| Formula | Space group | System | Functional | Result |
|---|---|---|---|---|
| WTaN | P4/nmm, #129 | - | GGA-PBEsol | density of states within about 0.2 eV of the Fermi level 0.248 states/eV per atom; shear modulus (Hill average) 189.2 GPa; Young's modulus (Hill average) 479.8 GPa; elastic constant C11 610.8 GPa; elastic constant C12 233.0 GPa; elastic constant C13 209.9 GPa |
| TiTaMoAl5 | P4/mmm | - | DFT-LDA | density of states within about 0.2 eV of the Fermi level 0.626 states/eV per atom |
| WCSi | I4mm, #107 | - | GGA-PBE | density of states within about 0.2 eV of the Fermi level 0.609 states/eV per atom; mean Fermi velocity 4.952 10⁵ m/s |
| AlCo₂Nb | P4/mmm, #123 | - | GGA-PBEsol | density of states within about 0.2 eV of the Fermi level 0.717 states/eV per atom; mean Fermi velocity 3.923 10⁵ m/s; shear modulus (Hill average) 100.2 GPa; Young's modulus (Hill average) 259.5 GPa; elastic constant C11 341.6 GPa; elastic constant C12 129.1 GPa |
| AlB2-type zirconium diboride | - | (101̄0)-plane biaxial strain: +1%, cell clamped out of plane | r2SCAN meta-GGA | density of states within about 0.2 eV of the Fermi level 0.101 states/eV per atom; energy relative to the unstrained cell 3.949 meV/atom; mean in-plane stress, positive in tension 6.016 GPa |
| Ge₂O | P3̄m1, #164 | - | DFT-LDA | density of states within about 0.2 eV of the Fermi level 0.354 states/eV per atom; mean Fermi velocity 9.809 10⁵ m/s |
| AlAgTi₂ | I4/mmm, #139 | constrained to the Ti₂CuAl lattice | GGA-PBEsol | density of states within about 0.2 eV of the Fermi level 1.135 states/eV per atom; mean Fermi velocity 3.290 10⁵ m/s; largest spin moment on one atom 0.000 μB; Drude plasma energy (mean over directions) 5.056 eV; Drude plasma energy (in the basal plane) 5.406 eV; Drude plasma energy (along c) 4.272 eV |
| gamma-molybdenum monocarbide | - | - | GGA-PBE | density of states within about 0.2 eV of the Fermi level 0.213 states/eV per atom; mean Fermi velocity 5.606 10⁵ m/s; Drude plasma energy (mean over directions) 4.172 eV; Drude plasma energy (in the basal plane) 4.341 eV; Drude plasma energy (along c) 3.810 eV; resistivity times mean free path, ρλ (mean over directions) 16.54 10⁻¹⁶ Ω m² |